Simulation summary

Formula, Space group, System, Functional, Remark, Result
Ga5AlNP5, Pm, "Zn substituting for Ga (site 4 of 5), 1 in 10", r2SCAN+D3(BJ)-ATM, -, energy of substitution 1.12 eV
NbMg2As3, Cmc2_1, -, r2SCAN, doubtful: a reported test of magnetic order or of stability may not show what is said of it, lattice parameter a 13.76 Å; lattice parameter c 5.341 Å